DFT (r2SCAN) gives BaSb in P-6m2 a lattice constant a of 5.459 Å, a lattice parameter c of 6.776 Å, a mass density of 4.921 g/cm3 and a mean distance to the closest neighbouring atom of 3.284 Å. DFT (r2SCAN) gives Zr3ZnGa3Ge2 in P-62m a mass density of 7.359 g/cm3, a mean distance to the closest neighbouring atom of 2.622 Å, a lattice constant a of 6.904 Å, a lattice parameter c of 3.791 Å and an average nearest-neighbor distance at the 11-coordinate Zr site of 2.945 Å. HISS predicts that Sc3S2 in No. 166 (uniaxial strain ∥ [0001]: +2.4%, transverse dimensions constant) has a near-Fermi-level density of states (DOS, window half-width ≈ 0.2 eV) of 0.526 states/eV per atom. DFT (r2SCAN) gives Zr2N2O in No. 12 a volume per atom of 14.7 Å³/atom. revTPSS gives HfNi2Si2 in I4/mmm (+2% uniaxial strain along [001]) a volume per atom of 13.2 Å³/atom. SevenNet-l3i5 (machine-learned potential) gives PbSn5Se6 in C2/m a ΔH_f of -0.45 eV per atom. PET-OMat-S (machine-learned potential) predicts that MgNi3S4 in No. 215 ([001], [110] shear strain component = +4.5%) has a lowest zone-centre optic mode frequency (negative when imaginary) of 88.51 cm^-1. r²SCAN+SOC predicts that Hf2AlGe2 in C2/m has a volume per atom of 17.6 Å³/atom.